DFT results

RuAl (Pm-3m), Co migration by the vacancy mechanism, on Al's site, paired with a vacancy of Al by PBEsol on r2SCAN geometries (remark: not checked against measurements; the vacancy wasn't relaxed in its final electronic state) -> vacancy–solute binding energy, positive for attraction -0.02 eV
cubic scandium trialuminide (#221), vacancy-assisted Fe migration, Al-site substitutional–vacancy pair, vacancy also on the Al site by RPBE on r2SCAN geometries (remark: not checked against measurements) -> vacancy–solute binding energy, positive for attraction -0.07 eV
cubic titanium nitride (#225), vacancy-assisted Co migration, N-site substitutional–vacancy pair, vacancy also on the N site by PBEsol on r2SCAN geometries (remark: not checked against measurements) -> vacancy–solute binding energy, positive for attraction 0.04 eV
W2N (I41/amd), Ti migration by the vacancy mechanism, on W's site, paired with a vacancy of W by PBEsol on r2SCAN geometries (remark: not checked against measurements; may be off by 1 eV or more, as the host rearranges round the W vacancy; the host's order may not be its lowest) -> vacancy–solute binding energy, positive for attraction 1.33 eV